Calculated properties

formula & symmetry & case & functional & intrinsic resistivity at 300 K [μΩ cm] \\
\hline
Al$_5$Ir$_3$ & P2/m & - & r2SCAN meta-GGA & 29 \\
GaAu$_2$Ba & R$\bar{3}$m & same cell size and shape as BaCu$_2$Ga & DFT (PBEsol) & 17 \\